Simulation summary

| Compound | Symmetry | System | Theory | Remark | Result | measured |
|---|---|---|---|---|---|---|
| Ca3TeSeS | P63mc | - | the study of doping limits (r2SCAN+rVV10, against HSE06's band edges) | - | n-type doping limit below the conduction-band bottom -1.06 eV; p-type doping limit above the valence-band top -0.70 eV; higher doping limit -0.70 eV | - |
| Ca7BeMn8Te8O48 | P3 | (0001) surface | r²SCAN | may be polar | surface energy 1.08 J/m2 | - |
| strontium titanium oxide (Sr3Ti2O7) | P4/mmm | - | r²SCAN | - | net magnetic moment 0.00 μB/atom | - |
| ScTc4As2 | P42/mnm | interstitial He | r²SCAN | in a cell of 28 atoms | binding energy of one added He atom -2.36 eV; volume that one added He atom takes up 5.8 Å³ | - |
| sodium trisilicate | P-42_1m | - | HSE | - | computed least direct gap 6.63 eV | - |
| intermetallic Ta19Nb4Pb2 | I4/m | - | r²SCAN | - | bulk modulus 180 GPa | - |
| Si7C7F | P-3m1 | (0001)-oriented surface | band alignment in G0W0 (on r2SCAN's bands) | - | ionisation energy by G0W0 at the most stable face 8.87 eV; electron affinity by G0W0 6.15 eV | - |
| magnesium orthotitanate | P2/c | - | r²SCAN | - | formation energy -3.15 eV/atom | Mg2TiO4 (Fd-3m): formation enthalpy -2164 kJ/mol (298 K) |
| Mg14ZnO15 | I4/m | - | r²SCAN | - | formation energy -2.88 eV/atom | - |
| (VO)2P2O7 | Pbcn | - | r2SCAN+U | - | bulk modulus 73 GPa | - |
| SnGeSi8 | Cm | - | r²SCAN | - | net magnetic moment 0.00 μB/atom | - |
| beryllium silicate | I-42d | - | r²SCAN | - | hole self-trapping energy 0.85 eV; depth of the self-trapped hole's level 2.26 eV | - |